Computed values

Compound, Space group, System, Method, Remark, ²⁹Si Fermi contact term [MHz], ²⁹Si anisotropic HFCC A_aniso (A∥ = A_iso + 2A_aniso) [MHz]
elemental silicon, -, "Al-C pair (Al_Si–Cᵢ), charge 0, spin 1/2, about C2v symmetry, nucleus: Si with 4 Si at 2.35 to 2.36 Å, 8.95 Å from the atom with the most spin, mean of 4 alike", r²SCAN on HSE06 geometries, "rough, as it's sensitive to the k-mesh; the isotropic part lacks core polarization", -5.01, -0.25
beta-trisilicon tetranitride, -, "Zr dopant on a Si site, charge -1, spin 1/2, about Cs symmetry, nucleus: Si with 4 N at 1.67 to 1.76 Å, 2.93 Å from the atom with the most spin, mean of 2 alike", HSE06 hybrid DFT, the isotropic part lacks core polarization, -1.40, -3.99
4H-carborundum, -, "P-vacancy pair (P_C–v_C), 4H polytype, charge +2, spin 1/2, on the quasi-cubic site of C and the quasi-cubic site of C, about C1 symmetry, nucleus: Si with 3 C at 1.83 to 1.87 Å, with the most spin", r²SCAN on HSE06 geometries, the isotropic part lacks core polarization, -131, -23.2
α-quartz silicon dioxide, "P3₂21, No. 154", "oxygen–silicon divacancy (v_O–v_Si), charge -1, spin 1/2, about C1 symmetry, nucleus: Si with 4 O at 1.60 to 1.62 Å, 6.52 Å from the atom with the most spin", DD-PBE0 on HSE06 geometries, the isotropic part lacks core polarization, -1.09, -0.37
Si2N2O, Cmc21, "Ti on Si's site, charge -2, spin 1, about C1 symmetry, nucleus: Si with 1 O at 1.64 Å and 3 N at 1.64 to 1.75 Å, 3.31 Å from the atom with the most spin", PBEsol on HSE06 geometries, this charge is never the stable one; the ground state is unsure; the isotropic part lacks core polarization, -37.8, -0.69
zircon-type hafnium orthosilicate, -, "Al dopant on a Si site, charge 0, spin 1/2, about Cs symmetry, nucleus: Si with 4 O at 1.62 to 1.63 Å, 3.29 Å from the atom with the most spin", DD-PBE0 on HSE06 geometries, "a lower, rearranged state exists; the isotropic part lacks core polarization", 1.47, -0.34
zinc-blende SiGe, F-43m, "interstitial Si, an ordered alloy, charge -1, spin 1/2, about C1 symmetry, nucleus: Si with 4 Ge at 2.38 to 2.40 Å, 5.17 Å from the atom with the most spin, the lower in isotropic coupling's size of 2 such", HSE06 hybrid DFT, the state is in doubt; probably depends on the cell's size; the isotropic part lacks core polarization, -41.4, -0.55